DFT results

According to HSE, a neutral missing N atom (next to 2 Al and 2 In) in ordered In0.75Al0.25N in Amm2 (32-atom supercell) has a calculated widest gap near the Fermi level of 1.511 eV and a calculated gap between filled and empty levels of 0.000 eV.

According to r²SCAN, the (100) facet of W4TaTi in Cmmm (8.9-Å-thick slab) has a surface energy of 3.1 J/m².

At the r²SCAN level, the (110) facet of Al5Co4Rh in P4/mmm (8.1-Å-thick slab) shows a density of states within about 0.2 eV of the Fermi level of 0.556 states/eV per atom.

At the r²SCAN level, a Fe substitutional on Ru in CoRu2 in P-3m1 (on 1 of 18 sublattice sites) shows a substitution energy of -0.1 eV.